Calculated properties

PBEsol gives the point defect Te_Cl (2-fold site) in a sheet of Cl3Pu (1 in 24) a work function φ of 5.52 eV.
r2SCAN+rVV10 predicts that Hf2Si2Ta(100) (#127) (6.8 Å film) has a work function φ of 4.01 eV.
PBEsol predicts that AlCo4Ga3(110) (#123) (10.0 Å film) has a work function φ of 4.95 eV.
LDA gives a slab model of the (10-10) surface of CsMo3Te3 (about 9 Å thick, with K for the outermost Cs) (remark: doubtful) a work function φ of 3.37 eV.